Computed values

- Zn3Si (Cmmm, #65), fixed Cu3Si cell: r²SCAN density of electronic states g(E) within roughly 0.2 eV on either side of the Fermi level 0.246 states/eV per atom, free-carrier plasma energy averaged over all directions 11.82 eV, orientationally averaged ρλ figure of merit 5.680 10⁻¹⁶ Ω m²